Simulation summary

| formula | case | method | remark | result |
|---|---|---|---|---|
| organosilicate glass (SiCOH) with CH3/Si = 2/3 (Si27C18O45H54 model) | reaction Si-CH3 + H2O → Si-OH + CH4 of one molecule with one Si-CH3 bond, one representative site, d(Si–C) = 1.84 Å, attacked Si bound to 3 O + 1 C, leaving C to 3 H + 1 Si, ∠Si–C–X = 109°, 110°, 113° | r²SCAN+rVV10 | this method missed its lab check on reaction energies; the glass is a bond-switching model | ΔG_rxn (25 °C, gas-phase byproduct, each gas at 1 bar) -1.12 eV; ΔG_rxn (400 °C, gas-phase byproduct, each gas at 1 bar) -1.05 eV; ΔG_rxn (900 °C, gas-phase byproduct, each gas at 1 bar) -0.95 eV |
| aqueous half-reaction [MoF2(OH)2(H2O)2] + e⁻ ⇌ [MoF2(OH)2(H2O)2]⁻ | - | PBE0-D3(BJ)/SMD//B3LYP-D4 with no outer waters and a literature proton hydration energy | the same calculation in ωB97M-V/SMD missed its lab check; the method's mean absolute error on like measurements is 0.38 V | standard reduction potential vs. SHE -0.94 V |
| α-quartz silicon(IV) oxide | substitutional sulfur impurity at the oxygen site (S_{O}) | r²SCAN with HSE06 band edges | a charge may not be stable; the carriers may be the host's own; the host's gap may be too narrow; the carriers probably lie mostly on the host's atoms | (0/−2) level relative to the valence band maximum 7.68 eV; (0/−2) level's depth below the conduction band minimum 0.12 eV |
| bare amorphous InGaZnO4 | C atom (bonded to 3 H and C) of intact adsorbed Pt(MeCp)Me3, coverage 0.86 per nm² | r²SCAN+rVV10 | one small patch, and a learned potential made the glass | shortest C–H bond 1.09 Å; longest C–H bond length 1.10 Å; r(C-C) 1.49 Å; z coordinate relative to the highest non-hydrogen atom of the slab without adsorbate 1.0 Å |